With r²SCAN+rVV10, we obtain for non-polar orthorhombic HfO$_{2}$ (space group Pbcn) doped with 3.12 cat.% Ba and charge-balanced by oxygen vacancies on 1.56% of oxygen sites (-2% biaxial strain relative to the polar phase's (001) plane, lowest-energy orientation for this phase, one Hf$_{31}$BaO$_{63}$ SQS cell) a mean q$_{B}$(Ba) of 1.55 e, a mean q$_{B}$(Hf) of 2.73 e and a mean q$_{B}$(O) of -1.37 e.